DFT results

indium aluminum antimonide In5AlSb6 in P-4m2 | DFT (r2SCAN) (remark: without LO-TO splitting) | top zone-centre optical mode: 305 cm-1
gallium antimonide Ga2Sb in P6_3/mmc, -1.2% uniaxial strain parallel to [0001] | hybrid DFT (HSE06) (remark: without LO-TO splitting) | top zone-centre optical mode: 143 cm-1
intermetallic LaAu2Sn2 in I4/mmm, lattice fixed to that of LaAu2Ge2 | DFT (PBEsol) (remark: without LO-TO splitting) | top zone-centre optical mode: 284 cm-1
HfNb2N in P4/nmm | hybrid DFT (HSE06) (remark: without LO-TO splitting) | top zone-centre optical mode: 545 cm-1
NaBrCl2 in R-3m | DFT (r2SCAN) (remark: doubtful: it relaxed to a cell whose proportions differ from the given one's by over 8%; without LO-TO splitting) | top zone-centre optical mode: 278 cm-1
GeS2 in P3_121, (0001)-plane biaxial strain: -1.5% | DFT (PBEsol) (remark: without LO-TO splitting) | top zone-centre optical mode: 397 cm-1
Zr6Cr3Ir2Au in Cmmm | DFT (r2SCAN) (remark: without LO-TO splitting) | top zone-centre optical mode: 225 cm-1
ordered InAs0.5Sb0.5 in R3m | DFT (PBEsol) (remark: without LO-TO splitting) | top zone-centre optical mode: 206 cm-1
intermetallic InTl2 in I4/mmm | DFT (PBEsol) (remark: without LO-TO splitting) | top zone-centre optical mode: 86 cm-1
zirconium titanium tin silicide Zr3Ti3Sn2Si in P-62m | DFT (PBEsol) (remark: without LO-TO splitting) | top zone-centre optical mode: 432 cm-1
intermetallic V4Rh in C2/m | DFT (PBEsol) (remark: without LO-TO splitting) | top zone-centre optical mode: 302 cm-1
Cu2GeSSe2 in Cmc2_1, +2.4% biaxial strain in (010), no Poisson relaxation | DFT (r2SCAN) (remark: without LO-TO splitting) | top zone-centre optical mode: 304 cm-1
NiAs-type IrSn in P63/mmc | MACE-MPA-0 (machine-learned potential) (remark: without LO-TO splitting) | top zone-centre optical mode: 159 cm-1
V8SiGe3 in P422, on the lattice of Mo8SiGe3 | MACE-MPA-0 (machine-learned potential) (remark: without LO-TO splitting) | top zone-centre optical mode: 282 cm-1
intermetallic Fe4Ga3 in I4/mmm | DFT (r2SCAN) (remark: without LO-TO splitting) | top zone-centre optical mode: 267 cm-1
Ga4P2AsSb in P3m1 | DFT (PBEsol) (remark: without LO-TO splitting) | top zone-centre optical mode: 354 cm-1
ordered In0.25Ga0.75Sb in R3m | PET-OMat-S (machine-learned potential) (remark: without LO-TO splitting) | top zone-centre optical mode: 206 cm-1
In2Ga2AsSb3 in Pmm2, (100)-plane biaxial strain: -2% | SG4 (remark: without LO-TO splitting) | top zone-centre optical mode: 222 cm-1
tin bromide SnBr2 in C2/m, -1.5% uniaxial strain parallel to [100] | r2SCAN+rVV10 (remark: without LO-TO splitting) | top zone-centre optical mode: 166 cm-1
KNaCa2Cl2Br4 in Amm2 | DFT (r2SCAN) (remark: without LO-TO splitting) | top zone-centre optical mode: 237 cm-1
kesterite Cu2ZnGeS4 in I-4, +3% biaxial strain in the (100) plane | DFT (PBEsol) (remark: without LO-TO splitting) | top zone-centre optical mode: 350 cm-1
sodium uranium oxide Na3UO4 in I4/mmm | DFT (PBEsol) (remark: without LO-TO splitting) | top zone-centre optical mode: 618 cm-1
Sb4S3SeTe2 in R3m, [11-20]–[1-100] shear strain: +1.8% | rVV10 (remark: without LO-TO splitting) | top zone-centre optical mode: 236 cm-1
Mo2GaC MAX phase in P63/mmc, +2% uniaxial strain along [1-100], other dimensions held | PET-OMat-S (machine-learned potential) (remark: without LO-TO splitting) | top zone-centre optical mode: 575 cm-1